Calculations on In (101) on a NaCl (110) (rock salt type) substrate with r2SCAN+rVV10 (remark: this method failed a lab check: a work of adhesion's change between two substrates) yield a separation work of 0.33 J m⁻², an adhesion work (no more than twice the surface energy of the metal) of 0.33 J m⁻² and a Young–Dupré contact angle of 111 deg.
With r2SCAN+rVV10, we obtain for cubic HfB12 (110) deposited on monoclinic Mg3P2O8 (011) (remark: this method failed a lab check: work of separation) an ideal work of separation (W_sep) of 0.82 J m⁻².
Calculations on rhombohedral Al4C3 (0001) deposited on GaSe (0001) [P63/mmc] with r2SCAN+rVV10 yield an ideal work of separation (W_sep) of 0.32 J m⁻², a d_min (film–substrate) of 3.27 Å and an interface dipole of -0.04 eV.
Calculations on cubic TbHg (100) deposited on hexagonal Si3N4 (10-10) with r2SCAN+rVV10 (remark: this method failed a lab check: work of separation) yield an ideal work of separation (W_sep) of 3.23 J m⁻².
With r2SCAN+rVV10, we obtain for antifluorite Mg2Si (111) deposited on chalcopyrite CaGeN2 (001) an ideal work of separation (W_sep) of 1.56 J m⁻², a d_min (film–substrate) of 1.85 Å and an interface dipole of 0.14 eV.
Calculations on tetragonal CuAl2 (211) deposited on monoclinic TaTe2 (20-1) with r2SCAN+rVV10 yield an ideal work of separation (W_sep) of 0.80 J m⁻², a d_min (film–substrate) of 2.53 Å and a contact potential difference (CPD) of -0.71 eV.
Calculations on Ni (111) on a Pd2Si (10−11) (Fe2P type) substrate with r2SCAN+rVV10 (remark: this method failed its lab check) yield a separation work of 3.14 J m⁻², an adhesion work (no more than twice the surface energy of the metal) of 3.14 J m⁻² and a Young–Dupré contact angle of 74 deg.
With r2SCAN+rVV10, we obtain for cubic SiGe (110) deposited on tetragonal ZnGeAs2 (110) an ideal work of adhesion of 2.30 J m⁻², a closest approach of atoms across the junction of 2.36 Å and an interface dipole of 0.23 eV.